1. ZrBi (P4/nmm), (001) surface, 18.8 Å film: PET-OMAD-S (machine-learned potential) surface formation energy 0.29 J/m²